Task: estimate the rev-vdW-DF2//r2SCAN+rVV10 result for the originally bare (0001) face of alpha-Al₂O₃ after uptake of 10.2 HBr molecules per square nanometer (surface area of 1.37 nm² per cell) (remark: a rebuilt layer, which a real surface needn't reach).
Answer: shift of the vacuum level from the unmodified surface, relative to the potential deep in the slab 2.50 eV

Q: What does harmonic transition-state theory on RPBE//rev-vdW-DF2 give for AlH₃(ads) → AlH₂(ads) + H(ads) on IrAl(110) with mixed Al/Ir termination (remark: a bond is so stretched that an adsorbate may be little more than its pieces)?
A: The log10 k_fwd (s⁻¹) at 200 °C is 12.3, the log10 k_fwd (s⁻¹) at 300 °C is 12.5, the log10 k_fwd (s⁻¹) at 400 °C is 12.6 and the 300 °C reverse rate constant per site at unit coverages, log10(k/s⁻¹) is 10.0.

Q: What does optB88-vdW//r2SCAN+rVV10 give for the reaction Ru(EtCp)(dmpd) → C14H19Ru* + H* (by C-H scission; Ru(EtCp)(dmpd) = (2,4-dimethylpentadienyl)(ethylcyclopentadienyl)ruthenium) at a full inhibitor layer of aniline (bound by aniline → C6H6N* + ½ H2; 1.9 per nm²) on clean Ru(0001) (A = 1.57 nm² per cell) (remark: not checked against measurements)?
A: The transition-state energy relative to the separated reactants is -0.48 eV, the activation barrier from the adsorbed state is 0.66 eV, the increase in TS energy caused by the inhibitor, relative to the uninhibited surface, each at its best site is 0.56 eV and the energy of the adsorbed products relative to the separated reactants is -1.15 eV.

Task: estimate the transition-state theory on r2SCAN+rVV10 result for the reaction O-H* + RuO4 → O-RuO3(OH)* at a full inhibitor layer of pivalic acid (bound by tBuCOOH + OH* → C5H9O2* + H2O; 2.8 per nm²) on amorphous SiO2 with 4.1 OH per nm² (1.45 nm² cell, gas at 10 Pa) (remark: not checked against measurements; one patch of a glass that a learned potential made; the product can fall back, so it assumes a further step that takes 1 s; the slab has a lower form; with estimated vibrations).
Answer: log10 of net reaction events per site per second at 150 °C, disregarding competing reactions -21.2, log10 of net reaction events per site per second at 250 °C, disregarding competing reactions -19.4 and log10 of net reaction events per site per second at 350 °C, disregarding competing reactions -18.2

Task: estimate the r2SCAN ΔSCF on r2SCAN+rVV10 geometries result for a surface Hf atom (bonded to 6 O, and to O of the adsorbate; 1.6 Å below the adsorbate-free surface's top heavy atom) beside reacted acetylacetone (enol) (split into C5H7O2 (on Hf) and H (on N)) on aminated m-HfO₂(001) with 3.8 bridging NH₂/nm² and 3.8 bridging OH/nm² (surface concentration Γ = 0.95 nm⁻²) (remark: its lab check passed, but had no case like this; the surface is metastable, as it has a lower form; its calibration, in a metal, may not carry over; other products may be lower; less sure for a transition metal in a compound).
Answer: hafnium 4f7/2 ionisation energy referred to the adsorbate-free surface's vacuum level after calibration against a single measured line 20.88 eV

Q: What does r2SCAN give for the molecular O₂ interstitial defect in low-density a-InGaZnO₄ (5.24 g/cc) (charge -2, as a peroxide ion, with O bonded to Zn at 2.01 Å, Zn at 2.03 Å, and O bonded to Ga at 1.84 Å) (remark: a learned potential made the glass)?
A: The internuclear separation of the bonded O–O pair is 1.488 angstrom, the largest harmonic vibrational wavenumber with only the defect atoms free to move is 879 cm^-1 and the average net Bader charge on that O is -0.70 e.

Task: estimate the PBEsol result for Al_Mo-V_Mo pair in AlMo₃ in Pm3̄n, no. 223 (remark: the same calculation in r2SCAN missed its lab check on diffusion in compounds).
Answer: migration energy 3.33 eV, activation energy for diffusion (formation + migration), stoichiometric crystal at 300 °C 7.21 eV and activation energy for migration, measured from the lowest-lying metastable configuration on the path 2.83 eV

Task: estimate the RPBE on rescaled r2SCAN geometries result for a freestanding 3.06-nm-thick (111)-oriented thin film of AlNi in Pm3̄m, no. 221 (37-atomic-layer slab, Al termination on both surfaces, 300 K, current ∥ [101̄]) (remark: not checked against measurements).
Answer: conductance per unit width in the ballistic limit 28.6 G₀/nm, ballistic conductance per unit cross-sectional area 0.711 ×10¹⁵ S/m², specific ballistic conductance (G/A) divided by its bulk value 0.713 and CRTA conductivity divided by the bulk value at identical τ 0.599